Calculated properties

crystal, case, theory, remark, result
the reaction Ru(cymene)(chd)* → Ru(cyclo[C(C(CH3)2)CHCHC(CH3)CHCH])(chd)* + H* on Ru(0001) precovered with 5.7 NH per nm², "1.59 nm² cell, chd: 1,3-cyclohexadiene, cymene: p-cymene", harmonic transition-state theory on rev-vdW-DF2, "this method missed its lab check on clean surfaces' barriers; the barrier may be too high, as the path starts above the reactants' lowest state; any barrier to entering the layer is left out; may be too fast, as any rise to the separated fragments isn't counted", "log₁₀ of the reaction probability per gas-surface collision at 300 °C, without blocking by the layer -1.0"
amorphous In-Ga oxide (In:Ga = 3:1), "O atom (bonded to 1 In and 2 Ga at 1.84 to 2.16 Å), defect-free, quenched sample 2", r²SCAN, such values missed their lab check; a learned potential made the glass, oxygen-17 quadrupolar coupling C_Q 5.33 MHz; electric field gradient asymmetry parameter 0.57
gas-phase dissociative ionization e⁻ + MoCl3(OtBu) → MoCl2(OtBu)⁺ + Cl + 2 e⁻, -, r2SCAN-D4//ωB97X-D3(BJ), not checked against measurements, thermochemical threshold at 0 K 11.08 eV
"slab model of the orthorhombic Pca21 Hf0.5Zr0.5O2 (111) surface (free-standing, 5 cation layers)", "c as the polar axis, Hf and Zr alternating plane by plane, 45 Å² slab cell with 1 × (F replacing O on its negative face plus F⁻ added on its positive face)", r2SCAN+rVV10, not checked against measurements; the k-mesh can miss a band edge, "E_ea relative to the bulk conduction-band edge (positively polarised face) 3.13 eV; χ (bulk CBM, P⁻ surface) 2.63 eV"